1. CaIrSi2Zn in I-4m2: r²SCAN mean Bader charge (Ca) 1.39 e, mean Bader charge (Ir) -1.61 e, mean Bader charge (Zn) 0.20 e, mean Bader charge (Si) 0.01 e
2. Ni2PdPt8 in C2/m: r²SCAN magnetisation 0.32 T, spin polarisation at Fermi level -21 %